{"formula": "low-density amorphous InGaZnO4 (5.24 g/cm³)", "case": "O atom (bonded to 2 In and 2 Zn; 3.12 Å from the defect) at an O vacancy holding one H (charge +1; as H on metal; the missing O was bonded to 2 In and 1 Zn; nearest metals In at 2.0 Å, In at 2.1 Å, Zn at 2.2 Å, Zn at 3.1 Å and Ga at 3.2 Å)", "xc": "LAK on r²SCAN geometries", "remark": "such values missed their lab check; a learned potential made the glass", "nuclear quadrupole coupling constant C_Q of ¹⁷O [MHz]": -1.92}